First-principles data

With PET-OMat-S (machine-learned potential), we obtain for Sr3In2As4 (C2/m) a polycrystalline shear modulus in the Voigt-Reuss-Hill approximation of 15.21 GPa, an E_VRH of 39.62 GPa, a ν_VRH of 0.303, a longitudinal wave speed cL in a polycrystal of 3.385 km/s, a transverse elastic wave velocity in the polycrystal of 1.801 km/s and an elastic Debye temperature θD of 190.4 K.

With GFN1-xTB (tight binding), we obtain for In4PAs2Sb (I-42m) (remark: without LO-TO splitting) a highest Γ-point phonon frequency of 328 1/cm.

With DFT-r2SCAN, we obtain for Cd2GeS4 (I-42m) an E_f of -0.7 eV atom⁻¹.

With DFT-r2SCAN, we obtain for FrCs3Pt2H4 (Amm2) a mean Cs–neighbor distance (5 nearest neighbors) of 3.173 Å.